{"compound": "rutile TiO2", "space_group": "P4_2/mnm", "method": "rigid-ion Morse (force field)", "total energy with respect to the Pbcn structure [meV/atom]": -33.14}
{"compound": "quartz-type GeO2", "method": "PW91", "remark": "doubtful: it includes the strain energy of another functional's geometry", "total energy with respect to the Pbcn structure [meV/atom]": -36.10}
{"compound": "ZrO2", "space_group": "P4_2/nmc", "method": "LDA", "remark": "doubtful: it includes the strain energy of another functional's geometry", "total energy with respect to the Pbcn structure [meV/atom]": -92.26}
{"compound": "bridgmanite (MgSiO3)", "space_group": "Pnma", "method": "PBE", "total energy with respect to the Pbcn structure [meV/atom]": 207.5}
{"compound": "MgH2", "space_group": "Pnma", "method": "WC", "remark": "doubtful: it includes the strain energy of another functional's geometry", "total energy with respect to the Pbcn structure [meV/atom]": 54.00}